Computed values

| crystal | symmetry | theory | remark | result |
|---|---|---|---|---|
| Ca5Tl4Sn | No. 123 | r2SCAN | doubtful: the k-mesh, or the interpolation on it, may be too coarse | unit-cell parameter a 3.868 angstrom; c-axis length 19.14 angstrom |
| TaIrCo4 | No. 216 | LDA | doubtful | B0 289 GPa |
| TiVMo2N4 | No. 156 | PET-MAD-S 1.6 (machine-learned potential) | - | lowest q = 0 optical phonon frequency ν_opt (minus sign if imaginary) 123.7 cm-1 |
| Cu4CrTe3Se | No. 8 | HSE06 | - | net magnetization 0.25 μ_B/atom |